Simulation summary

4H-SiC in P63mc, vanadium (V, which isn't a vacancy) on Si's site, 4H polytype, charge -1, spin 1, on the quasi-cubic site of Si, about C3v symmetry, nucleus: C with 3 Si at 1.84 to 1.85 Å and 1 V at 2.03 Å, 2.03 Å from the atom with the most spin, mean of 3 alike | HSE06 | ¹³C Fermi contact term a -12.5 MHz | dipolar ¹³C hyperfine coupling constant T (A∥ = a_iso + 2T) 0.41 MHz | N↑ − N↓ in the atom's Voronoi cell -0.001 electrons | s-orbital spin population in the atom's PAW sphere -0.004 electrons | net p-electron spin within the atom's projector augmented-wave sphere -0.019 electrons
IrF4 adsorbed on Ir(100) | RPBE//rev-vdW-DF2 (remark: the same calculation in rev-vdW-DF2 missed its lab check on binding energies) | adsorption Gibbs free energy ΔG_ads(T, p) at T = 200 °C and p = 10 Pa, harmonic approximation -0.25 eV | adsorption Gibbs free energy ΔG_ads(T, p) at T = 300 °C and p = 10 Pa, harmonic approximation 0.02 eV | adsorption Gibbs free energy ΔG_ads(T, p) at T = 400 °C and p = 10 Pa, harmonic approximation 0.29 eV
alpha-quartz SiO2 in P3_221, no. 154, Mg–S defect pair (Mg_Si–S_O), energetically preferred configuration in each charge state | DD-r2SCAN (remark: not checked against measurements) | algebraically smallest eigenvalue of Pij, the elastic dipole tensor, in the -2 charge state with EF at the valence-band edge (positive if the crystal expands) 3.4 eV | middle eigenvalue of the elastic dipole tensor, charge state -2, EF at the valence band maximum (positive for lattice expansion) 6.0 eV | largest principal value of the elastic dipole tensor in charge state -2 with the Fermi level at the VBM (positive for lattice expansion) 15.6 eV
HfO2/SiO2/(001) Si heterostructure, O atom (bonded to 2 Si at 1.62 Å with an angle of 147°; 3.4 Å from the defect's centre; 2.5 Å into the amorphous SiO2 from the Si/SiO2 interface at the channel's upper face) at a Si dangling bond (backed by two Si and one O) with added NH2 (charge 0; 0.2 Å into the amorphous SiO2 from the Si/SiO2 interface at the channel's upper face) in a stack | HSE06 (remark: one small model of the interface) | ground-state intrinsic atomic orbital (IAO) charge on the oxygen atom -0.93 e
substitutional Si on the Zr site in amorphous ZrB2, mean across local environments, one per site | r2SCAN (remark: not checked against measurements; a learned potential made the glass; some hops differ from the host atom's; only 2 sites gave a value; sites were chosen for an easy hop of the host's atom) | vacancy-assisted diffusion activation energy measured from the Zr self-diffusion value (difference of migration barriers, less the binding to the vacancy) -0.75 eV
surface reaction Al(CH3)3I* → Al(CH3)2I* + CH3* on θ-phase CuAl2(101) (Al/Cu termination) | harmonic transition-state theory on RPBE//rev-vdW-DF2 (remark: an adsorbate has partly split) | 300 °C reverse rate constant per site at unit coverages, log10(k/s⁻¹) 3.4
amorphous In-Ga-Zn oxide (In:Ga:Zn = 5:1:3), O atom (neighbours Ga at 1.88 Å (which has 4 O), Zn at 2.06 Å (4 O), Zn at 2.12 Å (5 O), In at 2.25 Å (6 O)), defect-free, quenched sample 6 | r2SCAN ΔSCF (remark: not checked against measurements; a learned potential made the glass) | ΔBE(O 1s) relative to the O mean in the defect-free film 0.31 eV
Mg/Nb-substituted CaTiO3 in the perovskite structure (1 Ti-site Mg and 2 Ti-site Nb per 8 f.u.), most stable configuration found, fully relaxed, P1 symmetry, pseudocubic a ≤ b ≤ c | PBEsol (remark: not checked against measurements) | lattice parameter a 3.825 Å | lattice constant b 3.838 Å | unit-cell dimension c 3.855 Å | V_cell/Z 56.58 Å^3 | mean angle subtended at a shared anion by adjacent octahedral cations 151.9 degrees | maximum absolute deviation of the lattice angles α, β, γ from 90° 1.5 degrees
clean (111) surface of nickel, surface Ni atom (bonded to 9 Ni, and to Co of the adsorbate; 0.1 Å below the adsorbate-free surface's top heavy atom) beside the adsorbed product of the step CoCp(CO)2 → Co(C5H5)(CO)* + CO*, adsorbate coverage of 1.20 per nm² | r2SCAN ΔSCF on r2SCAN+rVV10 geometries (remark: its lab check passed, but had no case like this; its calibration, in a metal, may not carry over; the product may have lower forms; about the mean of a spin-split line) | Ni 2p3/2 core-level binding energy (CLBE, Fermi-level reference, aligned to one measured peak) 852.18 eV
bare CoO(100), ligand transfer O* + SF4 → O-SF3* + F*, which hands F to a top Co atom (originally bonded to 5 O), 1.42 nm² cell | HSE06-D3(BJ)//r2SCAN+rVV10 (remark: not checked against measurements; includes a rearrangement of the surface) | reaction energy from the separated reactants to the product -0.87 eV
Ru substituting for Cu at the coincidence interface of Al-terminated θ-CuAl2(001) with N-terminated WC-type TaN(0001), solute coverage 1 atom per 1.08 nm², 3:15 coincidence cell, 15° rotation, TaN strained 0.1% and -3.7% | RPBE (remark: not checked against measurements; an idealized interface, with no sites tried inside the TaN) | minimum segregation energy over all sites, relative to a substitutional site in bulk CuAl2 (negative if bound) -0.22 eV
hexagonal La2O3 in P-3m1, no. 164, Hf–vacancy defect pair (Hf_La–v_La), charge +1, spin 1/2, about C1 symmetry, nucleus: O with 1 O at 1.33 Å and 2 La at 2.63 to 2.79 Å, part of the defect and with the most spin | HSE06 (remark: a lower, rearranged state exists) | ¹⁷O Fermi contact term -42.4 MHz | ¹⁷O dipolar hyperfine coupling T (A∥ = a_iso + 2T) -97.0 MHz | ¹⁷O quadrupole coupling constant 16.9 MHz | asymmetry parameter of the electric-field-gradient (EFG) tensor 0.68 | N↑ − N↓ in the atom's Voronoi cell 0.565 electrons | s-orbital spin population in the atom's PAW sphere 0.009 electrons